Simulation summary

formula  symmetry  case  theory  remark  result  experimental value
Mo2SeS3  Pm  sheet, 2 layers  r²SCAN+rVV10  -  calculated smallest direct gap 1.525 eV  -
HgZn₃STe₃  P3m1, no. 156  (11-20) surface plane, d_slab = 8.5 Å  HSE  -  calculated smallest direct gap 2.205 eV  -
HgZn₃S₄  P3m1, no. 156  (11-20) surface plane, d_slab = 9.6 Å  HISS  -  calculated smallest direct gap 3.080 eV  -
HgZnTe2  Pna21  (010) surface, 8.9 Å film  HSEsol  -  calculated smallest direct gap 2.039 eV  -
In3AlO6  P-6m2  -  HISS  -  calculated smallest direct gap 4.231 eV  -
Al₄AsSb₃  P3m1, no. 156  -  LDA  -  calculated smallest direct gap 0.211 eV  -
orthorhombic BaCu₂S₂  -  (001) surface plane, d_slab = 20.4 Å  vdW-DF3-opt1  -  calculated smallest direct gap 0.746 eV  bulk BaCu2S2 (α, Pnma): band gap 2.3 eV
InGa₂P₃  C2, no. 5  -  HSE  -  calculated smallest direct gap 2.136 eV  -
potassium cyanide (KCN)  Cc, no. 9  (010) surface plane, d_slab = 6.5 Å  HSE12  -  calculated smallest direct gap 6.737 eV  -
Mg2TaN3  C2/c  (110) surface, 5.0 Å film  GGA-PBEsol  -  calculated smallest direct gap 1.875 eV  -
beta-RbCuC₂  -  (110) surface plane, d_slab = 6.3 Å  GGA-PBEsol  -  calculated smallest direct gap 1.934 eV  -
BaSr2Mg2In2  R-3m  (11-20) surface, 5.2 Å film  AM05  doubtful: the gap is so narrow that the bands may be crossed or inverted  calculated smallest direct gap 0.148 eV  -
InAlSb₂  R3m, no. 160  (11-20) surface plane, d_slab = 9.0 Å  HSE06@PBE  -  calculated smallest direct gap 1.551 eV  -
TlAsS2  P-1  sheet, 2 layers  HSE  -  calculated smallest direct gap 2.097 eV  bulk TlAsS2 (lorandite, P21/c): band gap 1.8 eV
AcHO₂  P2₁, no. 4  (100) surface plane, d_slab = 4.2 Å  HSE  -  calculated smallest direct gap 4.344 eV  -
SnPtO4  C2/m  sheet, 1 layer  HSE06+D3  -  calculated smallest direct gap 3.883 eV; hole mass (harmonic mean over directions) 1.526 m_e  -
MgTe  -  (010) film, about 14 Å thick, with S for the outermost Te  HSE12  -  calculated smallest direct gap 2.957 eV  -
arsenic triselenide (As₂Se₃)  P-3m1, no. 164  -  HISS  -  calculated smallest direct gap 1.216 eV  As2Se3 (phase not stated): smallest direct gap 2.2 eV (single crystal, optical absorption and photoconduction)
CsNa₂H₂F  Immm, no. 71  (010) surface plane, d_slab = 4.6 Å  HSE  -  calculated smallest direct gap 4.173 eV  -
CoPTe  P2₁3, no. 198  -  LDA  -  calculated smallest direct gap 0.732 eV  -
Zr2S3Se  Pmn21  sheet, 2 layers  r²SCAN+D3(BJ)  -  calculated smallest direct gap 1.173 eV  -
FrKI2  R-3m  (11-20) surface, 13.0 Å film  HISS  -  calculated smallest direct gap 4.522 eV  -
magnesium metavanadate (MgV₂O₆)  C2/c, no. 15  (001) surface plane, d_slab = 8.1 Å  PBEsol+U  -  calculated smallest direct gap 2.922 eV  -
Sc₂Ge₂Se₅  Cm, no. 8  (010) surface plane, d_slab = 5.5 Å  HSE  -  calculated smallest direct gap 2.518 eV  -